Simulation summary

Within HSE06+D3(BJ), a neutral In vacancy (site 2 of 4) in Ga4In4Se7Te [P1] (32-atom cell, μ_i = μ_i(pure element)) (remark: doubtful: it includes the strain energy of another functional's geometry) is found to have a defect formation energy of 3.45 eV.
A neutral Al vacancy (site 2 of 3) in Al4InZn3Sr2 [P-4m2] (30-atom cell, μ_i = μ_i(pure element)) was studied in r2SCAN+SOC (remark: doubtful: it includes the strain energy of another functional's geometry), where its defect formation energy equals 1.55 eV.
Within DFT (PBEsol), a neutral Ag vacancy (site 1 of 4) in BiIn2Ag9 [P4/mmm] (24-atom cell, μ_i = μ_i(pure element)) is found to have a defect formation energy of 0.56 eV.
Within HSE06 hybrid DFT, a neutral Fe-on-Ni antisite (site 3 of 3) in FePd2Ni5 [Pbam] (32-atom cell, from the pure elements) (remark: doubtful: it includes the strain energy of another functional's geometry) is found to have a defect formation energy of -0.32 eV.
A neutral Mg vacancy (site 3 of 3) in Mg5VO6 [C2/m] (36-atom cell, from the pure elements) was studied in r2SCAN meta-GGA, where its defect formation energy equals 2.18 eV.
A neutral La vacancy (site 2 of 2) in AlZnLa [Imm2] (24-atom cell, μ_i = μ_i(pure element)) was studied in HSE06 hybrid DFT (remark: doubtful: it includes the strain energy of another functional's geometry), where its defect formation energy equals 3.03 eV.
Within r2SCAN meta-GGA, a neutral Sb vacancy (site 2 of 4) in AlIn2PSb2 [P3m1] (48-atom cell, μ_i = μ_i(pure element)) (remark: doubtful) is found to have a defect formation energy of 2.13 eV.
Within r2SCAN+SOC, a neutral Mg-on-Ba antisite in Ag7MgBa2 [P-4m2] (30-atom cell, μ_i = μ_i(pure element)) (remark: doubtful: it includes the strain energy of another functional's geometry) is found to have a defect formation energy of 1.79 eV.
A neutral Sb vacancy (site 3 of 3) in Ni3RhCa2Sb4 [P-4m2] (30-atom cell, μ_i = μ_i(pure element)) was studied in PET-OMat-S (machine-learned potential), where its defect formation energy equals 2.83 eV.
Within SevenNet-l3i5 (machine-learned potential), a neutral Ti vacancy (6-fold site) in Ti4C3Bi [R-3m] (32-atom cell, from the pure elements) is found to have a defect formation energy of 6.83 eV.
Within r2SCAN meta-GGA, a neutral Sb-on-In antisite in InAlPSb [Pmc21] (32-atom cell, from the pure elements) is found to have a defect formation energy of 1.81 eV.
Within r2SCAN+SOC, a neutral Ti vacancy (next to 6 N) in Ti2W4CN5 [P3m1] (48-atom cell, from the pure elements) (remark: doubtful: it includes the strain energy of another functional's geometry) is found to have a defect formation energy of 2.95 eV.
Within PET-OMat-S+D3(BJ) (machine-learned potential), a neutral As-on-P antisite (site 2 of 3) in In8P3As5 [R3m] (48-atom cell, from the pure elements) is found to have a defect formation energy of 0.01 eV.
Within HSE06 hybrid DFT, a neutral Pd-on-Sc antisite (next to 12 Cu and 4 Sc) in Cu8PdSc3 [P3m1] (36-atom cell, μ_i = μ_i(pure element)) (remark: doubtful: it includes the strain energy of another functional's geometry) is found to have a defect formation energy of -0.97 eV.
A neutral Nb vacancy in V2Nb [Fd-3m] (24-atom supercell, Nb-rich conditions) was studied in r2SCAN meta-GGA, where its defect formation energy equals 5.57 eV.
Within DFT (PBEsol), a neutral In vacancy (site 1 of 3) in Y2Sc2In3N7 [R3m] (42-atom cell, from the pure elements) (remark: doubtful: it relaxed to a cell whose proportions differ from the given one's by over 8%) is found to have a defect formation energy of 5.31 eV.
Within PET-OMat-S (machine-learned potential), a neutral Se vacancy (site 5 of 5) in Sn4TiSe10 [P-3m1] (45-atom cell, μ_i = μ_i(pure element)) (remark: doubtful: it includes the strain energy of another functional's geometry) is found to have a defect formation energy of 0.93 eV.
Within DFT (PBEsol), a neutral Cu vacancy (site 4 of 5) in Cu10ZrSr [Pmmm] (24-atom cell, μ_i = μ_i(pure element)) is found to have a defect formation energy of 0.92 eV.
Within BEEF-vdW, a neutral Te-on-Hg antisite in NiHg2TeO6 [R-3] (40-atom cell, μ_i = μ_i(pure element)) (remark: not the ground state; doubtful: it includes the strain energy of another functional's geometry) is found to have a defect formation energy of -0.09 eV.
A neutral Se vacancy (site 2 of 3) in W3MoS2Se6 [P-6m2] (36-atom cell, from the pure elements) was studied in DFT (PBEsol) (remark: doubtful: it includes the strain energy of another functional's geometry), where its defect formation energy equals 3.09 eV.
A neutral Pd-on-Zr antisite in MgZrPtPd [F-43m] (32-atom cell, from the pure elements) was studied in HSE06 hybrid DFT (remark: doubtful: it includes the strain energy of another functional's geometry), where its defect formation energy equals 1.09 eV.
A neutral C vacancy (next to 5 Hf and 1 Zr) in Hf3ZrC4 [P4/mmm] (32-atom cell, from the pure elements) was studied in r2SCAN meta-GGA, where its defect formation energy equals 1.74 eV.
A neutral Ir-on-Zr antisite (14-fold site) in IrZr [P2_1/m] (32-atom supercell, Ir-rich conditions) was studied in r2SCAN meta-GGA, where its defect formation energy equals 0.71 eV.
Within HSE06 hybrid DFT, a neutral Al vacancy in AlFr2Sb2 [C2/c] (30-atom cell, μ_i = μ_i(pure element)) (remark: doubtful: it includes the strain energy of another functional's geometry) is found to have a defect formation energy of 0.26 eV.
A neutral Mg-on-Pt antisite in Al2PdPt2Zr3Mg [Cm] (27-atom cell, μ_i = μ_i(pure element)) was studied in r2SCAN meta-GGA, where its defect formation energy equals 3.18 eV.
A neutral Nb vacancy in HfNbMo2N4 [P3m1] (32-atom cell, from the pure elements) was studied in r2SCAN meta-GGA, where its defect formation energy equals 1.56 eV.
A neutral Nb vacancy in CuNbSe2 [P6_3mc] (32-atom cell, μ_i = μ_i(pure element)) was studied in MACE-MPA-0 (machine-learned potential), where its defect formation energy equals 2.41 eV.
A neutral Ir vacancy in Co4IrNb [F-43m] (24-atom cell, μ_i = μ_i(pure element)) was studied in r2SCAN meta-GGA, where its defect formation energy equals 3.38 eV.
Within PBEsol+D3, a neutral Ca-on-Ba antisite (site 1 of 2) in CaBa3F8 [I4/mmm] (24-atom cell, μ_i = μ_i(pure element)) is found to have a defect formation energy of 0.37 eV.
Neutral interstitial Ir in GaIr4Y4 [C2/m] (27-atom cell, μ_i = μ_i(pure element)) was studied in TM (remark: doubtful: it includes the strain energy of another functional's geometry), where its defect formation energy equals 1.18 eV.
Within HSE06 hybrid DFT, a neutral S vacancy (site 2 of 8) in SnMo2WS8 [P3m1] (36-atom cell, μ_i = μ_i(pure element)) (remark: doubtful: it includes the strain energy of another functional's geometry) is found to have a defect formation energy of 3.48 eV.
Within HSE06 hybrid DFT, a neutral Zn vacancy (9-fold site) in Zr2Zn3 [P4/mbm] (30-atom cell, Zr-rich) (remark: doubtful: it includes the strain energy of another functional's geometry) is found to have a defect formation energy of 1.33 eV.